Simulation summary

HSE06 on r2SCAN geometries run on Si (Fd-3m), interstitial Zr at the perfect 60° dislocation, Burgers vector 1/2⟨110⟩, line along ⟨110⟩, glide plane (111), core structure: glide set, with a 5/7 ring and its core atoms paired along the line, one defect per 15.4 Å of line (remark: not checked against measurements) finished: most stable charge state (at the core, Fermi level at mid-gap) = 1 e, most stable charge state (in the bulk, Fermi level at mid-gap) = 1 e, transition level above the bulk valence band (+1/0, at the core) = 0.59 eV, transition level above the bulk valence band (+3/+2, in the bulk) = 0.01 eV, transition level above the bulk valence band (+2/+1, in the bulk) = 0.16 eV, transition level above the bulk valence band (+1/0, in the bulk) = 0.95 eV